Simulation summary

compound  symmetry  method  incompressibility [GPa]
Ba₂Mn₃(SeO₃)₆  P2₁/c  r2SCAN+U  48